Calculated properties

Compound; Space group; System; Method; Remark; Result
intermetallic SrRhZn (010) surface; Pnma, No. 62; 9.0 Å thick film; r²SCAN+D3(BJ)-ATM; -; γ_surf 0.98 J m-2
MgPtIn4; I4/mcm; -; r2SCAN; -; "unit-cell parameter a 6.940 Å; cell parameter along the c axis 11.03 Å"
CSiTaV; P-3m1, No. 164; boron at the carbon position (next to 6 V), substituted fraction x = 1/8; r2SCAN; -; mean density of states in a window of roughly ±0.4 eV centred on EF 0.389 states/eV per atom
Mg4CdTe5; R3m; (11-20) surface, 9.1 Å film; SCAN; doubtful: it includes the strain energy of another functional's geometry; γ_surf 0.36 J m-2